Calculations on Si: silicon with 1 N and 2 Si added, structure 4f97ec with PBEsol yield an E_rel (start = 0) of 0.79 eV.